| Compound | Space group | Theory | Absorption cross section per unit volume of a small sphere in water from 400 to 700 nm [μm²/μm³] | Absorption cross section per unit volume of a small sphere in water from 700 to 1350 nm [μm²/μm³] |
|---|---|---|---|---|
| SrRh2Ge | #63 | DFT-r2SCAN | 17 | 5.4 |
| HfTiNi4Al2 | #187 | DFT-r2SCAN | 12 | 6.4 |
| Yb2SnGe2 | #127 | DFT-r2SCAN | 16 | 5.1 |
| IrCu2 | C2/m | DFT-r2SCAN | 12 | 3.6 |